DFT results

Crystal  Symmetry  System  Functional  Result  measured
Na2FeO4  Cmcm  Mg substituting for Na (6-fold site), 8.33% Mg  PBE  lattice constant a 5.802 Å; lattice constant b 9.219 Å; lattice constant c 7.167 Å; mean distance from the doped site to its 6 nearest neighbours 2.140 Å; change in volume per atom -3.661 %  -
α-ThSi2-type LaSi2  -  point defect Ge_Si, site fraction 1/20  PBE  lattice constant a 4.340 Å; lattice constant c 13.93 Å; mean distance from the doped site to its 3 nearest neighbours 2.492 Å; change in volume per atom 0.574 %  -
trigonal ordered HfSe0.75Te1.25  P3m1  point defect Sb_Te (site 1 of 5), site fraction 1/15  PBE+D3(BJ)  lattice constant a 3.802 Å; lattice constant c 25.56 Å; mean distance from the doped site to its 3 nearest neighbours 2.898 Å; change in volume per atom -1.236 %  -
MgCdZnTe3  P3m1  B substituting for Zn, 1 in 4  r2SCAN  lattice constant a 4.480 Å; lattice constant c 10.97 Å; mean distance from the doped site to its 4 nearest neighbours 2.446 Å; change in volume per atom -2.226 %  -
α-MoGe2  -  point defect Si_Ge (10-fold site), with 6.25% silicon  PBEsol  lattice constant a 6.307 Å; lattice constant b 3.427 Å; lattice constant c 8.543 Å; mean distance from the doped site to its 10 nearest neighbours 2.756 Å; change in volume per atom -0.560 %  -
monoclinic Al3Ga4N4P3  Cm  -  PBEsol  lattice constant a 11.35 Å; lattice constant b 3.446 Å; lattice constant c 10.31 Å; β of the conventional cell 94.99 °  -
PbCrO4  Cmmm  -  PBEsol  lattice constant a 6.673 Å; lattice constant b 6.720 Å; lattice constant c 3.129 Å; density 7.650 g/cm³; mean distance to the nearest neighbour 1.948 Å; shortest distance between two atoms 1.889 Å  PbCrO4 (crocoite, P21/c): density 6.12 g/cm³
rhombohedral MnCdS2  R3m  -  PBEsol  lattice constant a 4.027 Å; lattice constant c 19.55 Å  -
Ru4Pb3Si  R3  -  PBEsol  lattice constant a 7.449 Å; lattice constant c 8.611 Å  -
monoclinic SnSSe  Cm  -  PBE+D3(BJ)  lattice constant a 13.00 Å; lattice constant b 7.506 Å; lattice constant c 5.921 Å; density 5.282 g/cm³; mean distance to the nearest neighbour 2.638 Å; β of the conventional cell 90.29 °  -
trigonal ordered WSe1.5Te0.5  P3m1  point defect Bi_Te, site fraction 1/4  PBE+D3(BJ)  lattice constant a 3.322 Å; lattice constant c 13.12 Å; mean distance from the doped site to its 3 nearest neighbours 2.893 Å; change in volume per atom 0.081 %  -
tetragonal PbS2  I4/mcm  -  PBEsol  lattice constant a 6.071 Å; lattice constant c 7.467 Å; density 6.548 g/cm³; mean distance to the nearest neighbour 2.404 Å; shortest distance between two atoms 2.080 Å  -